Pt$_7$Ni$_2$ intermetallic (P$\bar{3}$1m) | HSE12s (remark: doubtful) | volume 14.7 Å³ per atom
copper silver mercury iodide (CuAgHgI$_4$) (I$\bar{4}$) | HSE | volume 37.1 Å³ per atom
KIrTe2 (P-3m1) | GGA-PBEsol | elastic constant C33 59.25 GPa | elastic constant C44 23.20 GPa | Poisson's ratio (Hill average) 0.260 | longitudinal speed of sound in a polycrystal 3.469 km/s | transverse speed of sound in a polycrystal 1.977 km/s | elastic Debye temperature 216.3 K
B2 cobalt monoaluminide (Pm$\bar{3}$m), +3% [001]/[110] shear strain | PET-OMat-S (machine-learned potential) | energy relative to the unstrained cell 4.543 meV/atom | shear stress 4.197 GPa